Calculated properties

formula	space group	system	method	computed energy gap [eV]
ordered Hf0.75Zr0.25O2	P-42m	-3.6% biaxial strain in the (001) plane	DFT-r2SCAN	5.1